{"compound": "monoclinic zirconia", "space_group": "P2₁/c", "system": "substitutional Cu on the Zr site, charge +2, spin 3/2, about C1 symmetry, nucleus: Zr with 7 O at 2.04 to 2.36 Å, 2.36 Å from the atom with the most spin", "method": "hybrid DFT (HSE06)", "remark": "a lower, rearranged state exists; the ground state is unsure", "site spin magnetisation (Voronoi-cell integration) [electrons]": -0.016, "site-projected net spin of s character (PAW sphere) [electrons]": -0.004, "spin-up minus spin-down p occupation in the atom's PAW sphere [electrons]": -0.001, "d-orbital spin population in the atom's PAW sphere [electrons]": -0.013}
{"compound": "interstitial hydrogen near the HfO₂/Si(001) heterointerface", "system": "0.6 Å into the Si from interface 1, the upper (001) face of Si against HfO2, bonded to 1 O at charge +1, bonded to 1 Hf + 1 Si at charge -1", "method": "hybrid DFT (HSE06)", "remark": "one site in one model; one charge is only metastable; its depth differs with its charge; this method missed its lab check", "defect level (+1/0) above EV of silicon [eV]": 2.19, "EC − Et (+1/0, Si) [eV]": -1.06, "E(+1/0) − EV, with EV of amorphous HfO₂ [eV]": 4.36, "energy from the +1/0 transition level up to the amorphous HfO₂ CBM [eV]": 1.19, "defect level (+1/-1) above EV of silicon [eV]": 1.34, "EC − Et (+1/-1, Si) [eV]": -0.21}
{"compound": "Si (Fd-3m) with Te on 0.463% of the Si sites (2.3×10²⁰ cm⁻³)", "system": "periodic array of neutral dopants, at the undoped r2SCAN lattice, no spin-orbit coupling", "method": "LAK on r2SCAN geometries", "remark": "not checked against measurements; its carriers are neither clearly free nor bound", "energy shift of the top of the valence band on doping, with the cores of the host atoms lined up [eV]": -0.023, "unfolded weight at the valence band edge Ev [%]": 99, "Te-projected weight of the valence-band edge [%]": 0.6, "difference in valence band edge energy between spin channels (minority minus majority) [eV]": 0.001}
{"compound": "β-phase Si₃N₄(0001) with surface group densities of 6.0 nm⁻² (NH₂) and 6.0 nm⁻² (NH)", "system": "reaction N-H* + Zr(NEtMe)4 → N-Zr(NEtMe)3* + HNEtMe (first ligand exchange), 1.50 nm² supercell", "method": "RPBE//r2SCAN+rVV10", "remark": "not checked against measurements; includes a rearrangement after desorption", "ΔE_des of the gaseous product [eV]": -1.52}
{"compound": "(111) face of bare copper", "system": "ordered monolayer of the carboxylic acid C12H25NO2 (R-COOH → RCOO* + ½ H2, R = 11-aminoundecyl), 3.64 molecules/nm², 1 per cell", "method": "BEEF-vdW on rev-vdW-DF2 geometries", "remark": "not checked against measurements", "monolayer formation energy per molecule from the uncoated substrate and the vapor (negative values favorable) [eV]": -1.23, "work function Φ of the uncoated substrate [eV]": 4.99}
{"compound": "the gas-phase dissociative electron attachment e⁻ + HiPr-amd → CH3CHNHC(CH3)NCH(CH3)2⁻ + CH3", "system": "parent molecule: N,N'-diisopropylacetamidine", "method": "r2SCAN-D4//ωB97X-D3(BJ)", "remark": "not checked against measurements", "thermodynamic energy threshold E_thr at 0 K [eV]": 3.02}
{"compound": "Si(100)-(2×1):H with one H bonded to each Si of every dimer", "system": "band of the skeletal bend at N bonded to two C and Hf (mixed with the skeletal bend at Hf bonded to three N and Si; the higher in wavenumber of 2 such; 2 modes per cell) at the reacting site after the step Si-H* + Hf(NEtMe)4 → Si-Hf(NEtMe)3* + HNEtMe, 1.2 nm² surface cell", "method": "rev-vdW-DF2", "remark": "not checked against measurements; the product may have lower forms", "surface-normal component of the infrared intensity per cell [km/mol]": 7.7}
{"compound": "surface reaction between Zn(C₂H₅)* and IrCl₃* giving Zn(C₂H₅)Cl* and IrCl₂* on iridium (111)", "method": "RPBE//rev-vdW-DF2", "activation energy Ea (reference: reactants adsorbed separately) [eV]": 1.01}
{"compound": "first intermediate in the aqueous cleavage of the Ge-O bond of GeH2(SiH3)-OH (a cluster model of SiGe) by F⁻", "system": "3 further explicit waters, etchant at 1 mol/L, associative path; at this point: adduct", "method": "ωB97M-V/SMD//B3LYP-D4", "Ge–O(leaving group) Wiberg bond index": 0.54, "intrinsic atomic orbital partial charge on the central germanium atom [e]": 0.67, "leaving-oxygen IAO charge [e]": -0.90, "Ge-F Wiberg bond order (new bond)": 0.24}
{"compound": "Al(CH₃CH(CH₂)CH₃)2I adsorbed on the Al-terminated γ-TiAl(110) surface", "method": "r2SCAN+rVV10//rev-vdW-DF2", "remark": "the same calculation in rev-vdW-DF2 missed its lab check on binding energies; some starts fell apart, so it may be short-lived; the slab's lower magnetic state isn't used", "harmonic Gibbs free energy of adsorption at 10 Pa and 200 °C [eV]": -0.18, "harmonic Gibbs free energy of adsorption at 10 Pa and 300 °C [eV]": 0.12, "harmonic Gibbs free energy of adsorption at 10 Pa and 400 °C [eV]": 0.42}
{"compound": "O_i in a-Ga-Zn-O (Ga:Zn = 2:1)", "system": "peroxo site, q = 0 geometry: d(O–Ga) = 1.89 Å, d(O–Zn) = 2.22 Å, d(O′–Ga) = 1.86 Å, d(O′–Zn) = 2.05 Å", "method": "DFT (r2SCAN)", "remark": "a learned potential made the glass; not checked against measurements, and a related check on crystals missed; the RPA puts such levels lower in energy; one site in one model", "(0/2-) charge transition level below the CBM [eV]": 1.45}
{"compound": "H adsorbed on clean Ni(111), coverage 19.2 nm⁻²", "system": "reaction H(g) → H(surface), 0.62 nm² supercell", "method": "rev-vdW-DF2//r2SCAN+rVV10", "remark": "r2SCAN+rVV10 missed its lab check; its electronic state is in doubt", "mean ΔE_rxn from zero up to this coverage [eV]": -2.94}